{"compound": "4H-SiC", "space_group": "P63mc", "system": "interstitial P, 4H polytype, charge +1, no free-carrier scattering, averaged over directions", "method": "HSE06 (partly with r2SCAN force constants) + T-matrix and Boltzmann transport", "remark": "the same calculation in r2SCAN missed its lab check on dopants that give free carriers; the defect's scattering is probably a little low; rough, as it's largely extrapolated to long waves; from a small supercell, whose images affect the defect strongly", "lattice thermal conductivity at 300 K for a defect concentration of 1 × 10²¹ cm⁻³ [W m-1 K-1]": 62.1}